Simulation summary

- Eu2MoO6 [C2/c]: hybrid DFT (HSE06) calculated energy gap 2.10 eV
- In2Se5 [Cc]: r2SCAN+rVV10 net spin moment 0.00 μB/atom